First-principles data

According to RPBE ΔSCF on r2SCAN+rVV10 geometries, a surface Ru atom (bonded to O and 9 Ru, and to O of the adsorbate; 1.1 Å below the adsorbate-free surface's top heavy atom; one of 2 alike) beside intact adsorbed MoO2Cl2 on Ru(0001), with a quarter layer of O in hcp hollows (2×2) (coverage 0.99 per nm²) (remark: its lab check passed, but had no case like this; at best metastable, as a reacted form is lower) has a Ru 3d5/2 BE (vs. E_F, one-point calibration to experiment) of 280.16 eV and a XPS chemical shift of Ru 3d5/2 from the substrate component of 0.16 eV. At the RPBE ΔSCF on r2SCAN+rVV10 geometries level, a surface Ru atom (bonded to 6 Al and 4 Ru, and to F of the adsorbate; level with the adsorbate-free surface's top heavy atom) beside reacted CF (split into C (on Al and Ru) and F (on Al and Ru)) on bare RuAl(110) (coverage 1.00 per nm²) (remark: its lab check passed, but had no case like this; its calibration, in a metal, may not carry over; other products may be lower) shows a Ru 3d5/2 BE (vs. E_F, one-point calibration to experiment) of 278.55 eV.